## O-vacancy defect in low-density a-InGaZnO4 (5.53 g cm⁻³), structure 7, 168 atoms per cell
r2SCAN + transition-state theory results
remark: a learned potential made the glass; not checked against measurements
trap-limited defect diffusivity at 100 °C as log10(D in cm²/s), EF at the CBM, trapping in charge state 0: -23.1
trap-limited defect diffusivity at 200 °C as log10(D in cm²/s), EF at the CBM, trapping in charge state 0: -18.5
trap-limited defect diffusivity at 300 °C as log10(D in cm²/s), EF at the CBM, trapping in charge state 0: -15.5
trap-limited defect diffusivity at 400 °C as log10(D in cm²/s), EF at the CBM, trapping in charge state 0: -13.4

## oxygen vacancy in amorphous In–Ga–O (In:Ga = 1:2), sample average
HSE06 (relaxed in HSE06) + transition-state theory with r2SCAN prefactors results
remark: a learned potential made the glass; not checked against measurements
trap-limited defect diffusivity at 100 °C as log10(D in cm²/s), EF at the CBM, trapping in charge state 0: -21.1
trap-limited defect diffusivity at 200 °C as log10(D in cm²/s), EF at the CBM, trapping in charge state 0: -16.8
trap-limited defect diffusivity at 300 °C as log10(D in cm²/s), EF at the CBM, trapping in charge state 0: -14.1
trap-limited defect diffusivity at 400 °C as log10(D in cm²/s), EF at the CBM, trapping in charge state 0: -12.2